crystal; space group; functional; result
Au11Sc3; Immm, No. 71; r2SCAN; states at Fermi level with spin-orbit coupling 0.47 per eV per atom
AsSb3Se2Y6; C2/m, No. 12; r2SCAN+rVV10; states at Fermi level with spin-orbit coupling 0.28 per eV per atom
HfPTa; Pnma, No. 62; r2SCAN; "states at Fermi level with spin-orbit coupling 0.40 per eV per atom; cohesive energy with spin-orbit coupling 6.71 eV/atom"
C2Sc3Sn2Zr; P3m1, No. 156; r2SCAN; states at Fermi level with spin-orbit coupling 0.38 per eV per atom
MnSb3; Pnma, No. 62; r2SCAN; states at Fermi level with spin-orbit coupling 0.36 per eV per atom
MnPt5Si; P4/mmm, No. 123; r2SCAN; "states at Fermi level with spin-orbit coupling 0.55 per eV per atom; cohesive energy with spin-orbit coupling 5.39 eV/atom"
Ca2CeP4Pa; P2/m, No. 10; r2SCAN; states at Fermi level with spin-orbit coupling 0.43 per eV per atom
Pt2AuIn; Cmmm; r2SCAN; states at Fermi level with spin-orbit coupling 0.31 per eV per atom
Ag2Cs3F9Hg; P-3m1, No. 164; r2SCAN; states at Fermi level with spin-orbit coupling 0.09 per eV per atom
ScFe4Sn6; I-42m; r2SCAN; states at Fermi level with spin-orbit coupling 0.43 per eV per atom
CdPt6Zr; P4/mmm, No. 123; r2SCAN; states at Fermi level with spin-orbit coupling 0.73 per eV per atom
Bi9I2; P21/m; r2SCAN+rVV10; states at Fermi level with spin-orbit coupling 0.28 per eV per atom
CaInIrZn; Cmc2_1, No. 36; r2SCAN; states at Fermi level with spin-orbit coupling 0.54 per eV per atom
AuCuInMg; F-43m, No. 216; r2SCAN; states at Fermi level with spin-orbit coupling 0.23 per eV per atom
CaLaO6Os; P312, No. 149; r2SCAN; "states at Fermi level with spin-orbit coupling 0.41 per eV per atom; cohesive energy with spin-orbit coupling 5.73 eV/atom"
ordered LaNiSb0.5As0.5; P-6m2, No. 187; r2SCAN; states at Fermi level with spin-orbit coupling 0.38 per eV per atom